First-principles data

RbK5P2 in P3m1, (11-20) surface, 5.7 Å film by r²SCAN → electron affinity (EA) 1.65 eV
SeTe2 in P63mc, no. 186, two-dimensional structure, 1-layer-thick film by SevenNet-l3i5+D3(BJ) (machine-learned potential) → cleavage energy 0.50 J/m2